Calculated properties

crystal	symmetry	method	atomic volume [Å³ per atom]
Ca3Cu2Al2	Pbcm	r2SCAN	22.9